Q: What does r2SCAN+U give for La3Fe4O12 (Pmm2)?
A: The theoretical density is 6.06 g/cm^3, the formation energy with respect to competing phases is 76 meV per atom and the DOS at EF is 0.12 per eV per atom.